Calculated properties

one additional O atom incorporated in an amorphous Ti$_{60}$Ni$_{40}$ matrix, in one cell, at the highest saddle of the easiest endless path, with nearby atoms Ti 1.93, Ni 1.96, Ti 1.97, Ti 2.08 Å away
functional: DFT-r2SCAN
remark: a learned potential made the glass
magnitude of the imaginary mode of O in a rigid host, lowest of three modes: 123 cm^-1
vibrational wavenumber of O in the frozen host (intermediate of three modes): 415 cm^-1
frequency of the highest of three localized O vibrations with the host held fixed: 563 cm^-1